First-principles data

r²SCAN+rVV10 run on GaSb (gallium antimonide) (No. 129), (0 0 1) surface plane finished: workfunction = 4.82 eV; vs experimental value: GaSb (cubic, F-43m): work function 4.76 eV (300 K)
r2SCAN run on IrU2 (No. 12), (2 0 1) surface plane finished: workfunction = 3.12 eV
r2SCAN run on AsTe (Fm-3m), (210) surface finished: workfunction = 4.40 eV
r2SCAN run on GaZr4N2 (No. 194), (10-13) surface plane finished: workfunction = 3.78 eV
r2SCAN run on Sc6GeS3 (No. 11), (1 0 0) surface plane finished: workfunction = 2.88 eV
r2SCAN run on Sn3CuZr5 (No. 193), (10-10) surface plane finished: workfunction = 4.32 eV
r2SCAN run on V5SiC2 (Cmcm), (150) surface finished: workfunction = 4.10 eV
PBEsol run on Ru8La3B6 (No. 69), (1 1 3) surface plane finished: workfunction = 3.44 eV
r²SCAN+rVV10 run on AgAsSe (No. 62), (0 1 1) surface plane finished: workfunction = 5.30 eV
r2SCAN run on GaSm3C (No. 62), (1 0 0) surface plane finished: workfunction = 2.23 eV
r2SCAN run on Li2CaPt3 (P6/mmm), (0001) surface finished: workfunction = 2.75 eV
r2SCAN run on Li2B (No. 63), (0 1 0) surface plane finished: workfunction = 3.78 eV